Task: estimate the MACE-MPA-0 (machine-learned potential) result for GeSi3O8 [C2] (ε_biax = +1.6% in the (001) plane).
Answer: atomic volume 16.2 A^3/atom